First-principles data

Q: What does PBEsol+SOC give for Fe2InGe (Fm-3m) (remark: not the ground state)?
A: The calculated band gap is 0.00 eV.